{"formula": "BaVCoP₂ (barium vanadium cobalt phosphide)", "sg": "I4̄m2, tetragonal", "case": "at a pressure of 6 GPa", "xc": "SevenNet-l3i5 (machine-learned potential)", "volume [Å³ per atom]": 18.1}
{"formula": "ThSi2-type YSi2", "sg": "I41/amd", "case": "+0.5% biaxial strain in the (110) plane", "xc": "LDA", "electronic density of states near the Fermi level (within about 0.2 eV) [states/eV per atom]": 0.388, "strain energy per atom [meV per atom]": 0.510, "average in-plane normal stress (+ tensile, − compressive) [GPa]": 0.982}
{"formula": "PdCuAsSeS", "sg": "Cmc2₁, orthorhombic", "xc": "PBEsol", "E_f [eV/atom]": -0.33}
{"formula": "Mg₂Pb₂SnSe₅ (magnesium lead tin selenide)", "sg": "I4/mmm, tetragonal", "case": "at a pressure of 8 GPa", "xc": "r2SCAN", "a [Å]": 4.038, "cell parameter along the c axis [Å]": 28.18, "mass density [g/cm3]": 7.058, "mean distance to the closest neighbouring atom [Å]": 2.707, "smallest first-neighbour distance of tin [Å]": 2.775, "maximum distance from Sn to its first-shell neighbors [Å]": 2.855}
{"formula": "YNiIn intermetallic", "sg": "Pnma, orthorhombic", "xc": "PET-OMat-S (machine-learned potential)", "Debye temperature ΘD from the average sound velocity [K]": 246.4}
{"formula": "Hf₂NbSb (hafnium niobium antimonide)", "sg": "Ama2, orthorhombic", "case": "constrained to the Ti₂NbSb lattice", "xc": "v2-sregTM", "electronic density of states near the Fermi level (within about 0.2 eV) [states/eV per atom]": 1.057}
{"formula": "Sr₃Sb₂O₈", "sg": "R3̄m, rhombohedral", "case": "under biaxial strain of -1% in the (0001) plane", "xc": "HSE06", "calculated band gap [eV]": 4.47}
{"formula": "VTi₂Si₂C₅", "sg": "P3m1, trigonal", "xc": "MACE-MPA-0 (machine-learned potential)", "volume [Å³ per atom]": 11.7}
{"formula": "Ti₄CoCu₈Al₃ intermetallic", "sg": "P4/mmm, tetragonal", "xc": "SevenNet-l3i5 (machine-learned potential)", "volume [Å³ per atom]": 13.7}
{"formula": "Nb2CoAl4", "sg": "Cm", "case": "spins ferromagnetic", "xc": "MS1", "magnetization M [μB/atom]": 0.24}
{"formula": "CuNi₃S₄ (copper nickel sulfide)", "sg": "P4̄3m, cubic", "xc": "TASK", "calculated band gap [eV]": 0.00}
{"formula": "TaW₂Mo₅ intermetallic", "sg": "P4₂/mmc, tetragonal", "xc": "PET-OMat-S (machine-learned potential)", "E_f [eV/atom]": -0.07}